Computed values

| Compound | Symmetry | System | Functional | Result |
|---|---|---|---|---|
| Ba2TiSnO6 | P4/mmm | ε_[110] = +4.5%, uniaxial | PET-OMat-S (machine-learned potential) | ΔE vs. the undeformed cell 19.34 meV/atom; uniaxial tensile stress (negative in compression) 9.704 GPa |
| MgGeN2 | P21/c | -2% isotropic strain within the (010) plane | DFT-PBEsol | ΔE vs. the undeformed cell 6.047 meV/atom; ⟨σ_∥⟩ (tension positive) -3.498 GPa |
| Ta2TiCo9 | P-3m1 | +2.4% strain along [0001], no Poisson relaxation | SevenNet-l3i5 (machine-learned potential) | ΔE vs. the undeformed cell 6.687 meV/atom; uniaxial tensile stress (negative in compression) 7.110 GPa |
| Ga2AlAs2Sb | Cm | [001]–[010] shear strain: +2.25% | DFT (LDA) | ΔE vs. the undeformed cell 1.400 meV/atom; shear stress τ 0.827 GPa |
| anatase TiO2 | - | biaxially strained by +2.4% in the (001) plane, cell otherwise fixed | MACE-MPA-0 (machine-learned potential) | ΔE vs. the undeformed cell 17.80 meV/atom; ⟨σ_∥⟩ (tension positive) 9.446 GPa |
| ordered BaZr0.5Ti0.5O3 | P4/mmm | ε_[001] = -0.8%, uniaxial | rigid-ion Morse (force field) | ΔE vs. the undeformed cell 0.709 meV/atom; uniaxial tensile stress (negative in compression) -2.097 GPa |
| Mo2S3Se | - | sheet, -2.4% biaxial strain in its plane | Stillinger-Weber (force field) | ΔE vs. the undeformed cell 14.55 meV/atom; mean normal membrane stress (tension positive) -3.552 N/m |
| PdAuSn8 | C222 | +1.5% biaxial strain in the (001) plane, other dimensions held | MACE-MPA-0 (machine-learned potential) | ΔE vs. the undeformed cell 4.013 meV/atom; ⟨σ_∥⟩ (tension positive) 1.615 GPa |
| zincospiroffite (Zn2Te3O8) | - | +2% isotropic strain within the (001) plane | PET-OMat-S (machine-learned potential) | ΔE vs. the undeformed cell 3.430 meV/atom; ⟨σ_∥⟩ (tension positive) 1.708 GPa |
| ordered MgS0.5Se0.5 | P-4m2 | ε_[110] = -0.5%, uniaxial | WC | ΔE vs. the undeformed cell 0.060 meV/atom; uniaxial tensile stress (negative in compression) -0.124 GPa |
| Fe5Co2 | Fmmm | +1.2% biaxial strain in the (001) plane | EAM (force field) | ΔE vs. the undeformed cell 3.419 meV/atom; ⟨σ_∥⟩ (tension positive) 3.858 GPa |
| gamma-Ca2SiO4 | Pnma | +2% isotropic strain within the (100) plane | PET-OMat-S (machine-learned potential) | ΔE vs. the undeformed cell 5.716 meV/atom; ⟨σ_∥⟩ (tension positive) 3.194 GPa |